Simulation summary

Q: What does MACE-MPA-0 (machine-learned potential) give for a Pb-for-Sn substitution (Pb_{Sn}) in D019 SnTi3 (P63/mmc) (1 in 6)?
A: The substitution energy is 0.93 eV.

Task: estimate the DFT-PBEsol result for K2MgZrSe4 (P2/m) (remark: doubtful).
Answer: electron effective mass m* 0.46 m_0

Task: estimate the DFT-PBEsol result for a Mn-for-Fe substitution (Mn_{Fe}) (site 1 of 3) in Co2Fe3Ni3 (P4mm) (8.33% Mn) (remark: doubtful).
Answer: length of lattice vector a 2.455 angstrom, length of lattice vector c 14.10 angstrom, mean dopant–neighbour distance over the 12 closest atoms 2.475 angstrom and change in average atomic volume -0.567 %

Q: What does DFT-PBEsol give for the (0001) surface plane of N2V3 (R-3c) (9.4 Å film)?
A: The surface energy per unit area is 3.06 J/m².